formula, space group, system, theory, result
MgZr(BO3)2, C2/c, -, r²SCAN, K_0 176 GPa
Fe₃InO₆, P3̄m1, -, r²SCAN+rVV10, mean atomic volume 11 A^3/atom
Y₂Rh₅AlB₂, P4/mbm, -, r²SCAN, total magnetic moment per atom 0.0 μB per atom
ScCo₂Sn, I4/mmm, "u: 7.2, double counting: fixed, bands: pbesol, kelvin: 600", "PBEsol+DMFT at 600 K with U = 7.2 eV and a fixed double counting, paramagnetic", DMFT-calculated electronic gap of the paramagnet 0.0 eV; correlation-induced mass enhancement calculated with DMFT 1.97; DMFT Sommerfeld coefficient per mole of formula units 32.3 mJ/(mol K²); largest long-lived local moment along one axis in paramagnetic DMFT 0.50 μ_B; largest unscreened (instantaneous) local moment along one axis within DMFT 1.44 μ_B